crystal & system & method & remark & result \\
\hline
clean tungsten (110) surface & MoCl5 adsorbed on a full inhibitor layer of phenol (bound by phenol → C6H5O* + ½ H2; 2.7 per nm²), less one molecule per cell,, surface cell area 1.48 nm² & transition-state theory on r²SCAN+rVV10 & not checked against measurements; with estimated vibrations & Arrhenius activation energy for molecular desorption (400 °C) 4.51 eV; log10 of the desorption prefactor of the molecularly adsorbed species in s⁻¹ at 400 °C 18.7; log10 of the rate coefficient for molecular desorption in s⁻¹ at 250 °C -24.8; log10 of the rate coefficient for molecular desorption in s⁻¹ at 400 °C -15.1; log10 of the rate coefficient for molecular desorption in s⁻¹ at 550 °C -9.0 \\
amorphous Si3N4 with 4.3 NH2 and 4.3 NH per nm² & bis(cyclopentadienyl)dihydridomolybdenum adsorbed on a full inhibitor layer of acetic acid (bound by AcOH + NH2* → C2H3O2* + NH3; 4.3 per nm²), less one molecule per cell,, 1.16 nm² cell & transition-state theory on r²SCAN+rVV10 & not checked against measurements; one patch of a glass that a learned potential made; the slab has a lower form; with estimated vibrations & Arrhenius activation energy for molecular desorption (250 °C) 0.76 eV; log10 of the desorption prefactor of the molecularly adsorbed species in s⁻¹ at 250 °C 17.0; log10 of the rate coefficient for molecular desorption in s⁻¹ at 150 °C 8.0; log10 of the rate coefficient for molecular desorption in s⁻¹ at 250 °C 9.7; log10 of the rate coefficient for molecular desorption in s⁻¹ at 350 °C 10.9 \\
Si0.5Ge0.5(100) carrying OH on the Si and H on the Ge of each dimer, alternately on either side of the row & MoCl5 adsorbed on a full inhibitor layer of (dimethylamino)trimethylsilane (bound by SiMe3(NMe2) + H* → SiC3H9* + C2H7N; 3.3 per nm²), surface cell area 1.22 nm² & transition-state theory on optB88-vdW//r²SCAN+rVV10 & not checked against measurements; one random arrangement of the alloy; with estimated vibrations & Arrhenius activation energy for molecular desorption (400 °C) 0.75 eV; log10 of the rate coefficient for molecular desorption in s⁻¹ at 250 °C 9.3; log10 of the rate coefficient for molecular desorption in s⁻¹ at 400 °C 10.9; log10 of the rate coefficient for molecular desorption in s⁻¹ at 550 °C 11.9 \\
amorphous HfO2 with 6.7 OH per nm², carrying the product of O-H* + Mo(NtBu)2(NMe2)2 → O-Mo(NtBu)2(NMe2)* + HNMe2 & H2 adsorbed, 2.39 nm² cell & transition-state theory on HSE06-D3(BJ)//r²SCAN+rVV10 & not checked against measurements; one patch of a glass that a learned potential made; the reference surface relaxed to a lower form & Arrhenius activation energy for molecular desorption (250 °C) 0.01 eV; log10 of the rate coefficient for molecular desorption in s⁻¹ at 150 °C 12.6; log10 of the rate coefficient for molecular desorption in s⁻¹ at 250 °C 12.6; log10 of the rate coefficient for molecular desorption in s⁻¹ at 350 °C 12.6; log10 of the rate coefficient for molecular desorption in s⁻¹ at 450 °C 12.6 \\
bare TiN(100) slab & Mo(CO)6 adsorbed on a full inhibitor layer of benzenethiol (bound by PhSH → C6H5S* + ½ H2; 2.8 per nm²), surface cell area 1.78 nm² & transition-state theory on optB88-vdW//r²SCAN+rVV10 & not checked against measurements; its electronic state is in doubt; with estimated vibrations & Arrhenius activation energy for molecular desorption (250 °C) 0.53 eV; log10 of the rate coefficient for molecular desorption in s⁻¹ at 150 °C 10.1; log10 of the rate coefficient for molecular desorption in s⁻¹ at 250 °C 11.3; log10 of the rate coefficient for molecular desorption in s⁻¹ at 350 °C 12.1 \\
clean platinum (111) surface & bis(2,4-dimethylpentadienyl)ruthenium adsorbed, surface cell area 1.07 nm² & transition-state theory on rev-vdW-DF2//r²SCAN+rVV10 & this method missed its lab check on desorption; its electronic state is in doubt; the adsorbed molecule has a nearly broken bond & Arrhenius activation energy for molecular desorption (250 °C) 2.29 eV; log10 of the rate coefficient for molecular desorption in s⁻¹ at 150 °C -7.2; log10 of the rate coefficient for molecular desorption in s⁻¹ at 250 °C -2.0; log10 of the rate coefficient for molecular desorption in s⁻¹ at 350 °C 1.5; log10 of the rate coefficient for molecular desorption in s⁻¹ at 450 °C 4.1 \\
clean molybdenum (110) surface & MoCl5 adsorbed on a full inhibitor layer of butyltrihydroxysilane (bound by Si(nBu)(OH)3 → SiC4H11O3* + ½ H2; 5.2 per nm²), less one molecule per cell,, surface cell area 1.54 nm² & transition-state theory on optB88-vdW//r²SCAN+rVV10 & not checked against measurements; each molecule is taken to wait as the bound ion; the adsorbed precursor is ionized, so this holds only at about one per cell; the reference layer relaxed to a lower form; with estimated vibrations & Arrhenius activation energy for molecular desorption (400 °C) 1.59 eV; log10 of the rate coefficient for molecular desorption in s⁻¹ at 250 °C 1.5; log10 of the rate coefficient for molecular desorption in s⁻¹ at 400 °C 4.9; log10 of the rate coefficient for molecular desorption in s⁻¹ at 550 °C 7.1 \\
amorphous WO3, OH coverage 4.1 nm⁻² (native WOx model) & tetrakis(dimethylamido)hafnium adsorbed on a full inhibitor layer of butylphosphonic acid (bound by BuPO3H2 + OH* → PC4H10O3* + H2O; 1.4 per nm²), less one molecule per cell,, surface cell area 1.46 nm² & transition-state theory on r²SCAN+rVV10 & not checked against measurements; one patch of a glass that a learned potential made; with estimated vibrations & Arrhenius activation energy for molecular desorption (250 °C) 1.35 eV; log10 of the desorption prefactor of the molecularly adsorbed species in s⁻¹ at 250 °C 22.6; log10 of the rate coefficient for molecular desorption in s⁻¹ at 150 °C 6.6; log10 of the rate coefficient for molecular desorption in s⁻¹ at 250 °C 9.6; log10 of the rate coefficient for molecular desorption in s⁻¹ at 350 °C 11.7 \\
a-SiO2 (4.1 OH/nm²) & dicarbonyl(cyclopentadienyl)cobalt adsorbed on a full inhibitor layer of acetic acid (bound by AcOH + OH* → C2H3O2* + H2O; 3.4 per nm²), surface cell area 1.45 nm² & transition-state theory on optB88-vdW//r²SCAN+rVV10 & not checked against measurements; one patch of a glass that a learned potential made; the slab has a lower form; with estimated vibrations & Arrhenius activation energy for molecular desorption (250 °C) 0.71 eV; log10 of the rate coefficient for molecular desorption in s⁻¹ at 150 °C 8.7; log10 of the rate coefficient for molecular desorption in s⁻¹ at 250 °C 10.4; log10 of the rate coefficient for molecular desorption in s⁻¹ at 350 °C 11.4 \\
bare Cu(111) & bis(cyclopentadienyl)dimethylhafnium adsorbed on a full inhibitor layer of acetylacetone (enol) (bound by Hacac → C5H7O2* + ½ H2; 2.7 per nm²), less one molecule per cell,, 1.48 nm² cell & transition-state theory on rev-vdW-DF2//r²SCAN+rVV10 & not checked against measurements; with estimated vibrations & Arrhenius activation energy for molecular desorption (250 °C) 0.71 eV; log10 of the rate coefficient for molecular desorption in s⁻¹ at 150 °C 9.3; log10 of the rate coefficient for molecular desorption in s⁻¹ at 250 °C 11.0; log10 of the rate coefficient for molecular desorption in s⁻¹ at 350 °C 12.1 \\
clean ruthenium (0001) surface & hydridodimethylaluminium adsorbed, surface cell area 1.01 nm² & transition-state theory on optB88-vdW//r²SCAN+rVV10 & not checked against measurements & Arrhenius activation energy for molecular desorption (250 °C) 2.30 eV; log10 of the rate coefficient for molecular desorption in s⁻¹ at 150 °C -8.6; log10 of the rate coefficient for molecular desorption in s⁻¹ at 250 °C -3.4; log10 of the rate coefficient for molecular desorption in s⁻¹ at 350 °C 0.2; log10 of the rate coefficient for molecular desorption in s⁻¹ at 450 °C 2.7 \\
amorphous Si2N2O (1.7 NH2/nm², 3.4 OH/nm², 3.4 NH/nm²) & methoxo(methyl)bis(methylcyclopentadienyl)hafnium adsorbed, surface cell area 1.18 nm² & transition-state theory on HSE06-D3(BJ)//r²SCAN+rVV10 & not checked against measurements; one patch of a glass that a learned potential made; the slab has a lower form & Arrhenius activation energy for molecular desorption (250 °C) 1.17 eV; log10 of the rate coefficient for molecular desorption in s⁻¹ at 150 °C 4.8; log10 of the rate coefficient for molecular desorption in s⁻¹ at 250 °C 7.5; log10 of the rate coefficient for molecular desorption in s⁻¹ at 350 °C 9.3; log10 of the rate coefficient for molecular desorption in s⁻¹ at 450 °C 10.6 \\
β-Mo2N-type W2N(001), tetragonal, bare & HfCl4 adsorbed on a full inhibitor layer of (dimethylamino)trimethylsilane (bound by SiMe3(NMe2) → SiC5H14N* + ½ H2; 2.0 per nm²), less one molecule per cell,, surface cell area 1.46 nm² & transition-state theory on rev-vdW-DF2//r²SCAN+rVV10 & not checked against measurements; its electronic state is in doubt; the slab has a lower form; with estimated vibrations & Arrhenius activation energy for molecular desorption (250 °C) 3.06 eV; log10 of the rate coefficient for molecular desorption in s⁻¹ at 150 °C -17.9; log10 of the rate coefficient for molecular desorption in s⁻¹ at 250 °C -10.9; log10 of the rate coefficient for molecular desorption in s⁻¹ at 350 °C -6.2 \\